compound & space group & system & method & remark & result \\
\hline
ferroelectric orthorhombic hafnium oxide & - & (Si$_{\mathrm{Hf}}$–Si$_{\mathrm{Hf}}$) defect complex, charge -1, spin 1/2, about C1 symmetry, nucleus: O with 1 Si at 1.67 Å and 2 Hf at 2.05 to 2.24 Å, 1.67 Å from the atom with the most spin & r2SCAN on HSE06 geometries & this charge is never the stable one; the electron may be partly the host's own; the sign means little, as η is near 1 & eQV_zz/h at the ¹⁷O nucleus 3.42 MHz \\
cubic Y2O3 & Ia-3 & F on O's site next to Ge on Y's site, charge -1, spin 1/2, on the Y site with 6 O at a mean 2.28 Å, about C1 symmetry, nucleus: O with 1 Ge at 1.92 Å and 3 Y at 2.26 to 2.42 Å, 1.92 Å from the atom with the most spin & r2SCAN on HSE06 geometries & - & eQV_zz/h at the ¹⁷O nucleus -3.07 MHz; Voronoi spin population of the atom 0.053 electrons \\
α-alumina & No. 167 & (O$_{\mathrm{i}}$–Hf$_{\mathrm{Al}}$) defect complex, charge +2, spin 1/2, about C1 symmetry, nucleus: O with 4 Al at 1.88 to 2.08 Å and 1 O at 2.16 Å, 2.16 Å from the atom with the most spin & r2SCAN on HSE06 geometries & - & eQV_zz/h at the ¹⁷O nucleus -1.75 MHz; Voronoi spin population of the atom 0.245 electrons \\
α-quartz silica & - & (S$_{\mathrm{O}}$–B$_{\mathrm{Si}}$) defect complex, charge +2, spin 1/2, about C1 symmetry, nucleus: O with 2 Si at 1.62 Å, 2.83 Å from the atom with the most spin & r2SCAN on HSE06 geometries & - & eQV_zz/h at the ¹⁷O nucleus -4.91 MHz; Voronoi spin population of the atom 0.036 electrons \\
HZO (HfZrO$_4$) & No. 7 & (H$_{\mathrm{i}}$–Ti$_{\mathrm{Hf}}$) defect complex, polar orthorhombic phase, Hf and Zr in alternate (001) planes, charge 0, spin 1/2, about C1 symmetry, nucleus: O with 1 Hf at 2.03 Å, 1 Zr at 2.12 Å, 1 H at 2.14 Å and 1 Ti at 2.15 Å, 2.15 Å from the atom with the most spin & r2SCAN on HSE06 geometries & - & eQV_zz/h at the ¹⁷O nucleus 1.57 MHz; Voronoi spin population of the atom 0.010 electrons \\
beta-gallium oxide & - & (Si$_{\mathrm{Ga}}$–Mg$_{\mathrm{Ga}}$) defect complex, charge +1, spin 1/2, on the Ga site with 4 O at a mean 1.84 Å and the Ga site with 6 O at a mean 2.00 Å, about C1 symmetry, nucleus: O with 3 Ga at 1.85 to 1.94 Å, 2.72 Å from the atom with the most spin & r2SCAN on HSE06 geometries & - & eQV_zz/h at the ¹⁷O nucleus 6.23 MHz; Voronoi spin population of the atom 0.065 electrons \\
monoclinic ZrO2 & P21/c & Ta on Zr's site next to interstitial O, charge 0, spin 1/2, about C1 symmetry, nucleus: O with 3 Zr at 2.04 to 2.18 Å, 2.56 Å from the atom with the most spin & r2SCAN on HSE06 geometries & this charge is never the stable one & eQV_zz/h at the ¹⁷O nucleus -0.75 MHz; Voronoi spin population of the atom 0.033 electrons \\
tetragonal zirconium silicate (ZrSiO$_4$) & No. 141 & (H$_{\mathrm{i}}$–V$_{\mathrm{O}}$) defect complex, charge 0, spin 1/2, about Cs symmetry, nucleus: O with 1 Si at 1.63 Å and 2 Zr at 2.18 to 2.20 Å, 2.18 Å from the atom with the most spin & PBEsol on HSE06 geometries & this charge is never the stable one; the sign means little, as η is near 1 & eQV_zz/h at the ¹⁷O nucleus 2.63 MHz \\
wurtzite ZnO & P63mc & Tc on Zn's site, charge +3, spin 1, about C3v symmetry, nucleus: O with 4 Zn at 1.93 to 1.99 Å, 3.98 Å from the atom with the most spin, mean of 6 alike & r2SCAN on HSE06 geometries & - & eQV_zz/h at the ¹⁷O nucleus -0.32 MHz; Voronoi spin population of the atom 0.004 electrons \\
magnesium oxide (MgO) & - & Fe$_{\mathrm{Mg}}$, charge -1, spin 3/2, about D2h symmetry, nucleus: O with 5 Mg at 2.00 to 2.08 Å and 1 Fe at 2.23 Å, 2.23 Å from the atom with the most spin, mean of 4 alike & HSE06 & the sign means little, as η is near 1 & eQV_zz/h at the ¹⁷O nucleus -0.29 MHz; quadrupolar asymmetry parameter η$_Q$ 0.97 \\
argutite (germanium dioxide) & - & Tc$_{\mathrm{Ge}}$, charge 0, spin 3/2, about D2h symmetry, nucleus: O with 3 Ge at 1.88 to 1.91 Å, 3.93 Å from the atom with the most spin, mean of 8 alike & r2SCAN on HSE06 geometries & - & eQV_zz/h at the ¹⁷O nucleus 7.82 MHz; Voronoi spin population of the atom 0.003 electrons \\